Calculated properties

- UNI (P4/nmm, No. 129), atomically thin sheet, 2 layers thick: r2SCAN+D3(BJ) (remark: doubtful) work function 4.43 eV
- Cr2Rh3Zn (P4/mmm, No. 123): DFT-PBEsol volume 13.2 Å³/atom
- Y2ZrSb3 (100) (I4/mmm, No. 139), slab thickness = 8.5 Å: DFT-PBEsol work function 3.94 eV
- HfTi2Si2 (101) (P4/mbm, No. 127), slab thickness = 7.5 Å: DFT-r2SCAN work function 3.76 eV
- CrRu3 (11-20) (P-6m2, No. 187), slab thickness = 6.7 Å: SevenNet-l3i5 (machine-learned potential) surface energy 2.48 J/m2
- Mg4Cd4S4Te3Se (I4/mmm, No. 139): DFT-HSE06 volume 22.7 Å³/atom
- La4AlGa3O12 (P-1, No. 2): DFT-r2SCAN mean electronic relative permittivity 4.563, long-wavelength refractive index (mean over directions) 2.136
- InSiTe3 (P-31m), W substituting for Si, 1 in 6: r2SCAN+rVV10 lattice constant a 7.143 Å, lattice constant c 6.840 Å, mean distance from the doped site to its 4 nearest neighbours 2.585 Å, change in volume per atom -3.708 %
- MoIr2, (001) slab, film thickness ca. 11 Å, {0001} surface in the underlying hexagonal setting, Rh substitution at the outermost Ir positions: vdW-DF2 work function 4.72 eV
- NiAgAl3 (R3m, No. 160): HSE12s density of states within about 0.2 eV of the Fermi level 0.331 states/eV per atom
- WRuNiSi3 (11-20) (R3m, No. 160), slab thickness = 5.8 Å: DFT-PBEsol surface energy 2.06 J/m2
- AuCuSn2 (R-3): DFT-PBEsol density of states within about 0.4 eV of the Fermi level 0.339 states/eV per atom